First-principles data

- monoclinic ZrO2 (P21/c), N on O's site next to N on O's site, charge +3, spin 1/2, on the O site with 3 Zr at a mean 2.09 Å and the O site with 3 Zr at a mean 2.09 Å, about C1 symmetry, nucleus: Zr with 5 O at 2.01 to 2.13 Å and 2 N at 2.30 to 2.36 Å, 2.3 Å from the atom with the most spin: r2SCAN on HSE06 geometries (remark: the isotropic part is numerically unsure by about 3 MHz; the isotropic part lacks core polarization; in a test radical the isotropic part was over 25% off the all-electron value) isotropic component of the ⁹¹Zr hyperfine tensor 19.9 MHz